{"compound": "*CH2CHCCCHCHC + *O → *CHCHCCCHCHC + *OH on Ir(100)", "method": "RPBE//rev-vdW-DF2", "activation barrier from the separately adsorbed reactants [eV]": 1.18}